Simulation summary

PBEsol on rescaled r2SCAN geometries run on cubic Mo (Im-3m), W-F complex (substitutional W and off-center substitutional F on two Mo sites), supercell size: 108 sites (remark: the same calculation in r2SCAN missed its lab check on indium's pairs in Cu and Ag; may include binding to the vacancy beside F) finished: binding energy of the lowest-energy configuration found (positive = attractive) = 0.008 eV
RPBE on r2SCAN+rVV10 geometries run on one Re atom on free-standing monolayer 1H-WSe2 with a vacancy of one W and three of its Se neighbours (cut from the upper face) (remark: the same calculation in r2SCAN+rVV10 missed its lab check) finished: E_ads at the most favorable site, referenced to the isolated atom, positive for binding = 7.26 eV, energy at the most stable site relative to an adatom on the pristine sheet = -7.19 eV
r2SCAN+rVV10 run on single In adatom on free-standing pristine monolayer 1H-MoS2 under 4% biaxial tensile strain (remark: this method missed its lab check) finished: E_ads at the most favorable site, referenced to the isolated atom, positive for binding = 2.03 eV, transition-state energy for penetration relative to the free atom = 2.53 eV, energy at the most stable site relative to bulk In = 0.62 eV, energy at the through-sheet saddle point with respect to bulk indium = 5.18 eV
rev-vdW-DF2 on r2SCAN+rVV10 geometries run on one Ta atom on free-standing monolayer 1H-MoSe2 with two neighbouring empty Se columns (remark: the same calculation in r2SCAN+rVV10 missed its lab check; at its deepest site the atom has taken the place of one Mo, which it pushed off) finished: E_ads at the most favorable site, referenced to the isolated atom, positive for binding = 7.59 eV, energy at the most stable site relative to an adatom on the pristine sheet = -5.25 eV
rev-vdW-DF2 on r2SCAN+rVV10 geometries run on one Mo atom on a perfect, vacancy-free 1T-SnS2 ML sheet (freestanding) (remark: the same calculation in r2SCAN+rVV10 missed its lab check; a lower state that displaces an atom of the sheet isn't counted) finished: E_ads at the most favorable site, referenced to the isolated atom, positive for binding = 5.68 eV
PBEsol on rescaled r2SCAN geometries run on cubic NiAl (Pm-3m), H-O pair, with H interstitial and O substituting off-center for Ni,, CsCl structure type, 108 lattice sites, pair separation 2.09 Å, no common host nearest neighbours, H with 1 Ni nearest neighbours, O with 4 Al and 1 Ni (remark: not checked against measurements; the lone H has another site of nearly the same energy; may include binding to the vacancy beside O) finished: binding energy of the complex (positive if association is favoured) = 0.197 eV
r2SCAN+rVV10 run on one Nb atom on free-standing monolayer 1H-MoTe2 with one Te vacancy in the upper face (remark: this method missed its lab check) finished: E_ads at the most favorable site, referenced to the isolated atom, positive for binding = 6.13 eV, energy at the most stable site relative to bulk Nb = 0.63 eV, energy at the most stable site relative to an adatom on the pristine sheet = -3.97 eV
DFT (r2SCAN) run on hexagonal Ru (P6_3/mmc), Ti-S complex formed by replacing two Ru atoms with one Ti and one S, supercell of 96 sites, relaxed pair distance 2.62 Å, unrelaxed 2.65 Å, 1 shared host neighbour (remark: this method missed its lab check on indium's pairs in Cu and Ag) finished: binding energy of the complex (positive if association is favoured) = 0.295 eV
HSE06-D3(BJ) on r2SCAN+rVV10 geometries run on one N atom on free-standing graphene with a six-atom hole (one ring) whose 6 rim atoms are replaced by O (remark: barely checked against measurements) finished: adsorption energy E_ads at the most favourable site (referenced to the free atom, positive means bound) = 3.00 eV
DFT (r2SCAN) run on cubic Cu (Fm-3m), Co-Cl complex formed by replacing two Cu atoms with one Co and one Cl, 108-site supercell, pair separation 3.60 Å, lattice-site separation 3.57 Å, 4 common host neighbors (remark: this method missed its lab check on indium's pairs in Cu and Ag; a lower filling of the d orbitals may be missing) finished: binding energy of the complex (positive if association is favoured) = -0.070 eV
DFT (r2SCAN) run on cubic Ir (Fm-3m), C-F pair, with C interstitial and F substituting off-center for Ir,, supercell size: 108 sites (remark: not checked against measurements; may include binding to the vacancy beside F; the interaction reaches far, so further shells and periodic images may matter) finished: binding energy of the lowest-energy configuration found (positive = attractive) = 1.458 eV
r2SCAN+rVV10 run on single Sc atom on free-standing monolayer 1H-WS2 with a V_WS3 vacancy complex (one W and three neighbouring S, cut from the upper face) (remark: this method missed its lab check) finished: E_ads at the most favorable site, referenced to the isolated atom, positive for binding = 6.49 eV, transition-state energy for penetration relative to the free atom = -6.14 eV, energy at the most stable site relative to bulk Sc = -2.29 eV, energy at the through-sheet saddle point with respect to bulk scandium = -1.95 eV, energy at the most stable site relative to an adatom on the pristine sheet = -4.62 eV, energy relative to an adatom on the pristine sheet at the transition state for passing through = -4.28 eV
PBEsol on rescaled r2SCAN geometries run on cubic Rh (Fm-3m), pair of substitutional manganese (replacing rhodium) and interstitial oxygen atoms, 3.18 Å pair in a 108-site cell, 2 host atoms common to both first shells, O–Rh coordination number 4 (remark: not checked against measurements) finished: binding energy of the complex (positive if association is favoured) = -0.018 eV
PBEsol on rescaled r2SCAN geometries run on orthorhombic NiSi (Pnma), Pt-O complex (substitutional Pt and off-center substitutional O on two Ni sites), MnP prototype, 96 sites in the supercell, d = 2.84 Å, site distance 2.65 Å, common host neighbours: 1, 3 Si around O (remark: not checked against measurements; may include binding to the vacancy beside O; the interaction reaches far, so further shells and periodic images may matter) finished: binding energy of the complex (positive if association is favoured) = 0.078 eV
rev-vdW-DF2 on r2SCAN+rVV10 geometries run on one C atom on free-standing monolayer h-BN with a tetravacancy centred on a missing N (the N and its three neighbours) whose 6 edge atoms are O (remark: barely checked against measurements; the atom pulls one of the sheet's from its place) finished: adsorption energy E_ads at the most favourable site (referenced to the free atom, positive means bound) = 3.89 eV, energy relative to an adatom on the pristine sheet, at its deepest site = -2.75 eV
rev-vdW-DF2 on r2SCAN+rVV10 geometries run on one Ga atom on free-standing monolayer 1H-WSe2 with two neighbouring Se vacancies in the upper face (remark: the same calculation in r2SCAN+rVV10 missed its lab check) finished: E_ads at the most favorable site, referenced to the isolated atom, positive for binding = 2.07 eV, transition-state energy for penetration relative to the free atom = 1.29 eV, energy at the most stable site relative to an adatom on the pristine sheet = -1.11 eV, energy relative to an adatom on the pristine sheet at the transition state for passing through = 2.25 eV